Calculated properties

Task: estimate the DFT-HSE06 result for a neutral vacancy on the hafnium sublattice (V_Hf) (site 2 of 3) in TiHf5N6 [P2/m, no. 10] (24-atom cell, chemical potentials of the pure elements) (remark: doubtful: it includes the strain energy of another functional's geometry).
Answer: defect formation energy 1.70 eV

Task: estimate the SevenNet-l3i5 (machine-learned potential) result for a neutral vacancy on the magnesium sublattice (V_Mg) (site 2 of 2) in InAgMg2S4 [Cm, no. 8] (32-atom cell, chemical potentials of the pure elements).
Answer: defect formation energy 4.28 eV

Q: What does AM05 give for a neutral vacancy on the gallium sublattice (V_Ga) (site 2 of 2) in GaCsSe2 [C2, no. 5] (32-atom cell, chemical potentials of the pure elements) (remark: doubtful: it includes the strain energy of another functional's geometry)?
A: The defect formation energy is 3.75 eV.

Q: What does r2SCAN+SOC give for a neutral Y vacancy in Y3Rh3In2 [P63/mcm] (32-atom cell, from the pure elements) (remark: doubtful: it includes the strain energy of another functional's geometry)?
A: The defect formation energy is 3.38 eV.

Q: What does SCAN give for a neutral vacancy on the aluminum sublattice (V_Al) (next to 8 Al and 4 W) in Al5RhW2 [P4/mmm, no. 123] (32-atom cell, chemical potentials of the pure elements) (remark: doubtful: it includes the strain energy of another functional's geometry)?
A: The defect formation energy is 2.13 eV.

Task: estimate the DFT-PBEsol result for a neutral Zn vacancy in Zn2PBr [I-42d] (32-atom cell, from the pure elements).
Answer: defect formation energy 1.36 eV

Task: estimate the DFT-HSE06 result for neutral oxygen in an interstitial position (O_i) in AgYMg2 [Cmcm, no. 63] (32-atom cell, chemical potentials of the pure elements) (remark: doubtful: it includes the strain energy of another functional's geometry).
Answer: defect formation energy -4.84 eV

Task: estimate the DFT-HSE06 result for a neutral Al vacancy in Ga5Al2As7 [I-4m2] (28-atom cell, from the pure elements) (remark: doubtful: it includes the strain energy of another functional's geometry).
Answer: defect formation energy 4.64 eV

Q: What does r2SCAN+rVV10 give for a neutral vacancy on the tin sublattice (V_Sn) (site 1 of 2) in Sn4TiSe10 [P-3m1, no. 164] (45-atom cell, chemical potentials of the pure elements) (remark: doubtful: the cell's symmetry or starting geometry may have kept it from a lower structure)?
A: The defect formation energy is 5.59 eV.

Q: What does PET-OMAD-S (machine-learned potential) give for a neutral yttrium-on-platinum antisite defect (Y_Pt) (12-fold site) in Pt3YP [I4mm, no. 107] (25-atom cell, chemical potentials of the pure elements)?
A: The defect formation energy is -0.04 eV.

Task: estimate the DFT-PBEsol result for a neutral vacancy on the carbon sublattice (V_C) (next to 2 Nb and 4 Ta) in Nb2Ta4HfC7 [C2/m, no. 12] (28-atom cell, chemical potentials of the pure elements).
Answer: defect formation energy 0.50 eV

Q: What does DFT-PBEsol give for a neutral Al vacancy (site 2 of 2) in Sr3LaTaAl3O12 [Amm2] (40-atom cell, from the pure elements)?
A: The defect formation energy is 13.02 eV.